Calculated properties

melt-quenched amorphous (Y2O3)0.62(Nb2O5)0.22(La2O3)0.16
functional: r2SCAN with HSE06's shift
remark: a learned potential made the glass
calculated Tauc band gap: 4.50 eV
refractive index at 633 nm: 2.068

melt-quenched amorphous (Ta2O5)0.417(SiO2)0.485(La2O3)0.098
functional: r2SCAN with HSE06's shift
remark: a learned potential made the glass
calculated Tauc band gap: 4.91 eV
refractive index at 633 nm: 1.918

amorphous Hf57Al43 oxynitride with 22% N
functional: r2SCAN with HSE06's shift
remark: a learned potential made the glass
calculated Tauc band gap: 4.19 eV
refractive index at 633 nm: 2.084

melt-quenched amorphous Hf0.91La0.09O1.019N0.624
functional: r2SCAN with HSE06's shift
remark: a learned potential made the glass
calculated Tauc band gap: 3.61 eV
refractive index at 633 nm: 2.386